Formula	Symmetry	Case	Method	Result
Ba1 Cl2 Ga2 Ge2 Mg3 O10	P-1	carriers: electrons	DFT-HSE06	least vertical distance from the electrons' band to the next, near its edge, in HSE06, up to 5 eV 1.39 eV
N16 Nb3 Zr13	P-6m2	neutral N vacancy (V_N)	DFT-r2SCAN	change of the net moment by a vacancy 0.00 μB
B1 C7 Cs1	P63/mmc	-	DFT-PBEsol	volume 15 Å³/atom
Ga3 Li1 Ni8 O16	C2	-	r²SCAN+U	volume 10 Å³/atom
As2 P4 Sn3 Zn3	I-42d	-	r²SCAN+rVV10	magnetic moment 0.0 μB/atom
RbZr5Ta2N8	R-3m	-	DFT-r2SCAN	density 8.43 g/cm³; energy above competing phases 98 meV/atom; cohesive energy 6.78 eV/atom; states at Fermi level 0.32 per eV per atom
Pa3Si	Pm-3m	-	DFT-r2SCAN	density 13.67 g/cm³; cohesive energy 6.27 eV/atom; states at Fermi level 1.86 per eV per atom
Al1 Ba1 Ga2 Li1 N4	I4/m	-	r²SCAN+U, at the ground state's structure	estimated depth of Ce³⁺'s 5d level below the conduction band 0.64 eV
Ba1 Pb1 Se2	C2/c	-	G₀W₀@r²SCAN (with r²SCAN's spin-orbit coupling added)	calculated least direct gap by G0W0 with spin-orbit coupling 2.15 eV; calculated excess of the least direct gap over the band gap by G0W0 with spin-orbit coupling 0.00 eV
Br2 Cd3 I6 Sn2 Te1	P-3m1	-	r²SCAN+rVV10	shear modulus 9 GPa; Young's modulus 24 GPa
Ru4 Si3	Pnma	-	DFT-r2SCAN	shear modulus 115 GPa; Young's modulus 300 GPa
Si1 Tc3	P42/n	-	DFT-PBEsol	shear modulus 102 GPa; Young's modulus 274 GPa